First-principles data

Compound & Space group & System & Method & Result \\
\hline
Sc2MgGe2 & P4/mbm & (201) slab & r²SCAN & E_vac − EF 3.95 eV \\
La2N2S & C2/c & - & HSE & computed VBM–CBM gap 1.25 eV \\
Ni2Bi3 & R-3c & - & r2SCAN+rVV10 & bulk modulus K 88 GPa \\
HfSBr & Pmmn & - & rev-vdW-DF2 & theoretical density 6.86 g cm⁻³; formation energy with respect to competing phases 16 meV/atom; DOS at EF 0.35 per eV per atom \\